Simulation summary

- Fe (Fm-3m, cubic), (111) slab, thickness t = 5.9 Å: DFT-PBE (remark: doubtful) near-Fermi-level density of states (DOS, window half-width ≈ 0.2 eV) 1.765 states/eV per atom
- GeS2, Ga substituting for Ge in a sheet, 12.5% Ga: DFT-PBEsol work function φ 5.7 eV